With HISS, we obtain for cobalt substituting for gallium in GaN (gallium nitride) (spin magnetic moments of 5 and 4 μB in charge states +1 and 0, respectively) (remark: such barriers missed their lab check, and real ones can be far lower) a ΔEb for hole capture, q = 0 (classical, from potential energy curves along the configuration coordinate) of 0.09 eV and a hole capture barrier from Marcus theory (initial charge state 0) of 0.09 eV.
Calculations on molybdenum substituting for hafnium in monoclinic hafnium oxide (P2₁/c, No. 14) (spin magnetic moments of 1 and 2 μB in charge states +1 and 0, respectively) with HSE06 (remark: the host also self-traps holes; from an extrapolated curve; such barriers missed their lab check, and real ones can be far lower) yield a ΔEb for hole capture, q = 0 (classical, from potential energy curves along the configuration coordinate) of 0.83 eV.
With HISS, we obtain for magnesium substituting for silicon in 4H-silicon carbide (Si(k) site, total magnetization 2 μ_B (q = 0) and 1 μ_B (q = -1)) (remark: from an extrapolated curve; such barriers missed their lab check, and real ones can be far lower) a ΔEb for hole capture, q = -1 (classical, from potential energy curves along the configuration coordinate) of 0.19 eV.
Calculations on interstitial C in beta-Ga2O3 (C2/m) (net spin 1 μB at charge +1 and 0 μB at charge 0, in a metastable form at charge +1) with HISS (remark: one charge is never the lowest (negative U); the host also self-traps holes; such barriers missed their lab check, and real ones can be far lower) yield a ΔEb for hole capture, q = 0 (classical, from potential energy curves along the configuration coordinate) of 1.02 eV and a hole capture barrier from Marcus theory (initial charge state 0) of 0.72 eV.